Calculated properties

| Crystal | Symmetry | Case | Method | Remark | Result | observed |
|---|---|---|---|---|---|---|
| Ca2MgPt4Al3 | P-4m2 | Zn substituting for Mg, 1 in 4 | rMS-RPBEl | doubtful: it includes the strain energy of another functional's geometry | energy of substitution 0.1 eV | - |
| tetragonal Ni5Pt2Fe3 | P4/mmm, no. 123 | - | SevenNet-0 (machine-learned potential) | - | bulk modulus 230 GPa | - |
| tetragonal Sn2Ru(100) surface | I4/mcm, no. 140 | film thickness 15.9 Å | r2SCAN+SOC | - | E_vac − EF 4.4 eV | - |
| triclinic Sn2HfIn4O12 | P1, no. 1 | - | HSE | - | calculated E_gap 3.3 eV | - |
| ε-Fe3Ge | - | Mn_Fe, substituted fraction x = 1/18 | r²SCAN | - | density of electronic states g(E) within roughly 0.4 eV on either side of the Fermi level 0.544 states/eV per atom; spin polarization ratio near the Fermi energy -19.70 %; net spin magnetic moment per cell 42.71 μ_B; max. atomic spin moment ms 2.773 μ_B | - |
| Zr2Pt9Sn | P4/mmm | neutral Sn-on-Pt antisite (site 2 of 4), 24-atom cell, from the pure elements | r²SCAN | - | E_form 2.6 eV | - |
| orthorhombic MoSeTe | Imm2, no. 44 | Bi_Se (site 2 of 2), substituted fraction x = 1/8 | r²SCAN | doubtful: the moment doesn't fit the electron count, so bands are partly filled on this k-mesh | net spin magnetic moment per cell 0.875 μ_B; max. atomic spin moment ms 0.178 μ_B | - |
| orthorhombic Pd5V | Cmmm, no. 65 | - | optPBE-vdW | - | density of electronic states g(E) within roughly 0.2 eV on either side of the Fermi level 1.055 states/eV per atom; spin polarization ratio near the Fermi energy 38.32 %; max. atomic spin moment ms 0.904 μ_B | - |
| HfZrZn2 | P4/mmm | - | r²SCAN | - | calculated electronic gap between occupied and empty levels 0.000 eV | - |
| monoclinic In5N2As3 | Cm, no. 8 | C_N, substituted fraction x = 1/6 | r2SCAN+SOC | doubtful: it includes the strain energy of another functional's geometry | energy of substitution 1.9 eV | - |
| orthorhombic AlIrRuMo5 | Pmm2, no. 25 | - | r2SCAN-L | - | density of electronic states g(E) within roughly 0.4 eV on either side of the Fermi level 0.637 states/eV per atom | - |
| hexagonal Nb(10-10) surface | P6_3/mmc, no. 194 | film thickness 4.7 Å | r2SCAN+rVV10 | - | E_vac − EF 4.0 eV | Nb (Im-3m): work function = 3.95 eV (zero-temperature intercept of linear fit in T) |